DFT results

- Fe₆Pt₅Ni [Immm, No. 71], (001) facet, slab thickness = 11.2 Å: EAM (force field) E_surf 2.71 J/m2
- Y₂S₂Se [Immm, No. 71], (100) facet, slab thickness = 12.0 Å: DFT (LDA) electron affinity 3.58 eV
- PtAu₃ [I4/mmm, No. 139]: BEEF-vdW (remark: doubtful: it includes the strain energy of another functional's geometry) formation energy 0.04 eV/atom
- Sr₂La₂MgIn₃ [R3m, No. 160]: mBEEF (remark: doubtful: it includes the strain energy of another functional's geometry) La₄MgIn₃–Sr₄MgIn₃ mixing energy (R3̄m endmembers as reference) 16.90 meV per atom
- Co₂Pt₂Cu₃ [C2/m, No. 12]: DFT-HSE06 (remark: doubtful: it includes the strain energy of another functional's geometry) formation energy -0.18 eV/atom
- Sc₅SnBi₄ [I4/m, No. 87], As_{Bi} defect, 1 of 12 replaced: HISS DOS near E_F (about ±0.4 eV) 0.220 states/eV per atom
- PtSn₂Nb₂S₁₀ [Cm, No. 8]: PET-MAD-S 1.6+D3(BJ) (machine-learned potential) atomic volume 21.6 A^3/atom
- La₄As₂TeS [Imma, No. 74]: DFT-PBEsol lowest optical-branch frequency at the BZ center (negative for an imaginary mode) 67.60 cm-1
- MgScCu2Ga2 [P-3m1], (11-20) surface, 6.4 Å film: DFT-HSE06 DOS near E_F (about ±0.2 eV) 0.461 states/eV per atom
- TiNbMo [P3m1, No. 156], W_{Mo} defect, 1 of 9 replaced: DFT-r2SCAN substitution energy 0.19 eV
- CaAg₂SnS₄ [I4̄2m, No. 121], (100) facet, slab thickness = 6.1 Å: DFT-r2SCAN ionization energy 5.52 eV
- SnO [P2₁2₁2₁, No. 19]: DFT-r2SCAN formation energy -1.29 eV/atom [experiment: SnO (P4/nmm): formation enthalpy -67.7 kcal/mol (291 K)]
- LaPtSn [P31m, No. 157], Al_{Sn} defect, 1 of 9 replaced: DFT-PBEsol DOS near E_F (about ±0.4 eV) 0.342 states/eV per atom
- KTlSe₃ [Cmc2₁, No. 36]: DFT-HSE06 computed minimum direct band gap 1.277 eV
- Ti₆Bi₂N [P3̄m1, No. 164], (0001) facet, slab thickness = 9.6 Å: vdW-DF2 DOS near E_F (about ±0.2 eV) 1.380 states/eV per atom
- Ga₄Al₄P₅As₃ [Pmm2, No. 25], neutral Asᵢ defect, 32-atom host supercell, chemical potentials taken from the elemental phases: DFT-HSE06 (remark: doubtful: it includes the strain energy of another functional's geometry) E_form 3.61 eV
- MoRu₆Al₅ [Immm, No. 71], (001) facet, slab thickness = 19.0 Å: r2SCAN+D3(BJ) DOS near E_F (about ±0.2 eV) 0.506 states/eV per atom
- ScIn₃AlN₅ [Imm2, No. 44], (100) facet, slab thickness = 3.4 Å: DFT-r2SCAN mean distance to the closest neighbouring atom 2.006 Å, vertical distance between the film's topmost and bottommost nuclei 2.919 Å, shortest interatomic distance d_min 1.795 Å
- Ba₃CaFe₂O₉ [P3̄m1, No. 164], neutral Va_{Fe} defect, simulation box of 30 atoms: r2SCAN-L net spin magnetic moment per cell 1.981 Bohr magnetons, maximum spin magnetic moment on a single atom 2.238 Bohr magnetons
- Ti₅Si₂Bi [Fmmm, No. 69], Al_{Si} defect, 1 of 8 replaced: PET-OMat-S (machine-learned potential) substitution energy 1.39 eV
- CdSbP [C2], (100) surface, 6.6 Å film: DFT-PBEsol E_surf 0.61 J/m2
- Nb2Pt2Ag3Pd5 [Cm]: HSEsol DOS near E_F (about ±0.4 eV) 0.316 states/eV per atom, NbPtPd₄–NbPtAg₄ mixing energy (Cmmm endmembers as reference) -54.94 meV per atom
- CsSrTeF [P4/nmm, No. 129]: DFT-HSE06 computed band gap E_g 1.83 eV
- CsInBr₂ [C2/c, No. 15]: DFT-HSE06 computed minimum direct band gap 2.967 eV